Simulation summary

According to r²SCAN, Mn3VTiZr (P-3m1, trigonal) has a ρ of 6.44 g/cm^3, an energy relative to competing phases of 14 meV atom⁻¹, a cohesive energy per atom of 4.27 eV atom⁻¹ and an electronic density of states at the Fermi level N(EF) of 0.64 per eV per atom.
At the r²SCAN level, KFeB3As (I4/mmm) shows a ρ of 4.01 g/cm^3, an energy relative to competing phases of 153 meV atom⁻¹, a cohesive energy per atom of 4.67 eV atom⁻¹ and an electronic density of states at the Fermi level N(EF) of 0.05 per eV per atom.
According to r²SCAN+rVV10, Cr2RuS5 (C2/c) has a V/N of 15.5 Å3/atom.
According to r²SCAN, CNCl (Pmmn) has a shear modulus of 4 GPa and a tensile modulus of 10 GPa.
At the r²SCAN+rVV10 level, the (001) surface plane of MnNS (C2/m, monoclinic) shows a surface energy of 0.08 J m-2.
According to r²SCAN+rVV10, the (0001) surface plane of Hf2NiTe2 (P-3m1, trigonal) (treated as non-magnetic) has a surface energy of 0.21 J m-2.
At the r²SCAN+rVV10 level, CrTeI (P2_1/m, monoclinic) shows an incompressibility of 24 GPa.
According to r²SCAN+rVV10, ZrY2GeTe6 (P2, monoclinic) has a net magnetic moment μ of 0.00 Bohr magnetons per atom.
According to r²SCAN, delafossite InCuO2 (R-3m, rhombohedral) has a net magnetic moment μ of 0.00 Bohr magnetons per atom.
According to r²SCAN+rVV10, Nb2Sr3CS4 (P2/c, monoclinic) has a net magnetic moment μ of 0.00 Bohr magnetons per atom.
At the r²SCAN+U level, V2RuO5 (C2, monoclinic) shows a computed bandgap of 0.00 eV.
According to DD-RSH-CAM with spin-orbit coupling, NaScGeS4 (Pnma) has a computed Eg^dir − Eg (DD-RSH-CAM) of 0.08 eV.
At the r²SCAN+rVV10 level, Cr2S3 (Pbcn) shows an E_f of -1.02 eV atom⁻¹. In the lab, Cr2S3 (phase not stated) shows a formation enthalpy of -110 kcal/mol (298 K).
At the r²SCAN level, BiYSr2Se5 (P-1, triclinic) shows a V/N of 31.3 Å3/atom.
At the r²SCAN+U level, Fe3NaO5 (Pnnm, orthorhombic) shows a shear modulus of 64 GPa and a tensile modulus of 164 GPa.
At the r²SCAN level, Cd2AuGaS4 (I-42m) shows an E_f of -0.63 eV atom⁻¹.